an O vacancy with added SH near the interface of amorphous SiO2 on amorphous InGaZnO4 (model 2), 1.2 Å into the amorphous InGaZnO4 from interface 1 by DFT-r2SCAN (remark: one site in one model; shallow levels aren't counted; the passivant doesn't stay bonded at the defect; includes a wider rearrangement of the stack) → only stable charge state within the gap of amorphous InGaZnO4 1 e